DFT results

NbBa2O4 (I4/mmm); DFT-PBEsol; net magnetic moment μ 0.00 μ_B/atom
Fe2TiO5 (Cmcm); DFT-r2SCAN; net magnetic moment μ 0.00 μ_B/atom
Ta3FeS6 (P6322); rev-vdW-DF2; net magnetic moment μ 0.00 μ_B/atom
LuGaN2 (Pna21); DFT-HSE06; net magnetic moment μ 0.00 μ_B/atom